formula; space group; system; functional; remark; isotropic hyperfine coupling constant of ¹⁷⁷Hf [MHz]; ¹⁷⁷Hf dipolar HFC A_dip (A∥ = A_iso + 2A_dip) [MHz]
monoclinic hafnium oxide; P2_1/c; point defect Ag(i), charge 0, spin 1/2, about C1 symmetry, nucleus: Hf with 7 O at 2.03 to 2.30 Å, 4.36 Å from the atom with the most spin; DD-PBE0 on HSE06 geometries; "hardly checked against measurements for such a metal; this charge is never the stable one; the orbital term is left out, and may be large; the isotropic part lacks core polarization"; 38.6; 1.08